Formula & Symmetry & Case & Method & Remark & m$_{e}$* [m₀] \\
\hline
Zr$_{2}$Ni$_{2}$GaSb & I$\bar{4}$2d & - & PBEsol & doubtful & 0.58 \\
BaSbSe$_{2}$F & P2$_{1}$/c & sheet, N = 2 layers & r2SCAN+D3(BJ) & - & 0.28 \\
Cd$_{4}$At$_{7}$Cl & P1 & - & WC & - & 0.18 \\
ScIn2AlN4 & I-4 & - & r2SCAN+D3(BJ) & - & 0.33 \\
CuCdHgAlS4 & I-4 & - & SCAN & - & 0.15 \\
CdSnGe2O6 & C2/c & - & PBEsol & - & 0.92 \\
Cu$_{3}$AgCd$_{2}$I$_{8}$ & C2 & - & HSE06 & - & 0.27 \\
strontium zinc oxide & Cmcm & - & MS1 & - & 0.32 \\
RaSr2S3 & P-3m1 & - & r2SCAN-L & - & 0.46 \\
ScBi$_{2}$SbTe$_{6}$ & Pm & sheet, N = 2 layers & HISS & doubtful & 0.25 \\
Na$_{2}$HOBr & P2$_{1}$/m & - & PBEsol & - & 0.35 \\
Ga$_{6}$PAs$_{5}$ & C2 & - & LDA & - & 0.02 \\